First-principles data

| Formula | System | Method | Remark | Result |
|---|---|---|---|---|
| a 5-atom Fe cluster on monolayer WSe2 | lowest form found, unreacted with the surface | PBEsol | the same calculation in r2SCAN+rVV10 missed its lab check; rests on an intact structure that is metastable against reacting with the surface | dissociation energy into adsorbed 3-atom and 2-atom clusters 2.92 eV |
| Pca2_1 Hf0.5Zr0.5O2:(Al,Ga) with 3.12% Al and 3.12% Ga on the cation sublattice and 1.56% charge-compensating V_O on the O sublattice | zero pressure, single Hf15Zr15AlGaO63 SQS realization, uniform (no nucleation or domain walls) switching via Pbcm with through-plane O displacement past the cations | LDA | not checked against measurements | transition-state energy for polarization switching, relative to the initial polar state 133.4 meV per formula unit; energy of the switched state referenced to the as-built state, dopants staying on the same sites 7.0 meV per formula unit; spontaneous polarization Ps (half the switched charge along c) 70.5 μC cm⁻² |
| amorphous oxide of Ga and Zn in the atomic ratio 1:1 | O atom (neighbours Ga at 1.84 Å (which has 4 O), Zn at 1.98 Å (4 O), Zn at 2.04 Å (4 O), Zn at 2.21 Å (4 O)), melt-quench model no. 1, without defects | r2SCAN | not checked against measurements; a learned potential made the glass | initial-state ΔBE(O 1s) vs. the O mean in the defect-free film 0.20 eV |
| the aqueous equilibrium [Si(C6H4O2)2(OH)]⁻ + H2O ⇌ [Si(C6H4O2)2(OH)2]²⁻ + H⁺ | ligand, in any protonation state: catecholate | r2SCAN-D4/SMD//B3LYP-D4 with 12 explicit outer waters | the same calculation in ωB97M-V/SMD missed its lab check; the method's mean absolute error on like measurements is 2.6 log units | pK_a at 25 °C 4.3 |
| rocksalt TiN | substitutional hydrogen impurity at the nitrogen site | r2SCAN | not checked against measurements | V_rel -0.4 Å3; rate of change of formation energy with (001) in-plane biaxial tensile strain 12 meV/%; strain coefficient of the formation energy for uniaxial stress along [100], tension positive 5 meV/% |
| perovskite SrTiO3 | (001) film clamped to the lattice of SrVO3, space group I4cm, pseudocubic axes a ≤ b, single domain at 0 K and fixed strain | PBEsol | the same calculation in r2SCAN+rVV10 missed its lab check; the cell is polar, so this may be a frozen ferroelectric's response; r2SCAN+rVV10 missed a lab check of how strain shifts anatase's soft mode; omits the quantum motion that keeps real SrTiO3 non-polar | out-of-plane polarization change ΔP⊥ under a field of 1 MV/cm applied in the softer sense 5.51 μC cm⁻²; capacitive energy density at 1 MV/cm (E ⊥ film plane, softer bias direction) 2.97 J/cm³ |
| Al-substituted m-phase ZrO2 (P21/c) with an Al cation fraction of 6.25% and a compensating O-vacancy fraction of 1.56% | εxx = εyy = -2% referred to the polar phase's (001) plane, this phase's own lowest-energy orientation, one SQS realization, Zr30Al2O63 | r2SCAN+rVV10 | not checked against measurements | pseudocubic lattice parameter, shortest axis 4.943 Å; second-longest pseudocubic lattice parameter 5.151 Å; longest edge of the pseudocubic cell 5.362 Å |
| hydroxylated m-HfO2(-111) with terminal and bridging OH coverages of 2.3 and 2.3 nm⁻² | F atom (in F5Mo; bonded to Mo, and to Hf of the surface; one of 3 alike) of the adsorbed product of the step O-H* + MoF6 → O-MoF5* + HF, coverage = 0.76/nm2 | r2SCAN ΔSCF on r2SCAN+rVV10 geometries | not checked against measurements; the product may have lower forms | ΔBE(F 1s) vs. F bonded to Mo in MoF6(g) -3.19 eV; initial-state contribution to the fluorine 1s chemical shift from fluorine bonded to molybdenum in MoF6 vapour -2.27 eV; final-state term of ΔBE(F 1s) vs. gas-phase MoF6 (reference F bonded to Mo) -0.92 eV |
| a-InGaZnO (In:Ga:Zn = 3:1:1) | In atom (neighbours O at 2.04, 2.11, 2.15, 2.17, 2.24 and 2.25 Å; nearest metal Zn at 2.91 Å; 3.69 Å from the defect) at interstitial H (charge 0; as H on metal; nearest metals Zn at 1.7 Å, In at 1.9 Å, In at 3.4 Å, In at 3.5 Å and Zn at 3.6 Å) | r2SCAN | a learned potential made the glass; the structure isn't a minimum in HSE06; this method's Ga and In couplings were 30 to 70% too small in two measured radicals; the isotropic part lacks core polarization; this form is never the stable one in HSE06 | isotropic part of the ¹¹⁵In hyperfine tensor -59.0 MHz; smallest-magnitude principal value of the ¹¹⁵In hyperfine tensor -57.9 MHz; ¹¹⁵In A-tensor principal value (middle by absolute value) -58.7 MHz; ¹¹⁵In A-tensor principal value (largest by absolute value) -60.5 MHz |
| atomic B adlayer on Mo(111) | in-plane cell area 1.2 nm² | r2SCAN+rVV10//rev-vdW-DF2 | lies above a mixture of thinner and denser layers in rev-vdW-DF2 | ΔEf per adsorbate at 3.3 nm^-2 vs. BH3(g) and H2(g), mean -1.87 eV; ΔEf per adsorbate at 4.2 nm^-2 vs. BH3(g) and H2(g), mean -1.87 eV; ΔEf per adsorbate at 5.8 nm^-2 vs. BH3(g) and H2(g), mean -1.80 eV |
| rock salt-type AlN:Zn,Zr (25% Zn, 25% Zr, relative to all cations) | stress-free, Al24Zn12Zr12N48 SQS supercell, one configuration | LDA | not checked against measurements | unit-cell dimension a 4.254 Å |
| amorphous gallium zinc oxide (Ga:Zn = 1:2) with self-trapped holes forming a peroxide defect of charge +2 | localized within a few Å of an O site at the valence band maximum, originally coordinated by three Zn at 1.81, 1.89 and 1.89 Å | HSE06 (relaxed in HSE06) | a learned potential made the glass; not checked against measurements, and a related check on crystals missed; one site in one model; includes a lasting rearrangement of the glass; a lower form of another sort isn't counted | correlation energy U -0.95 eV |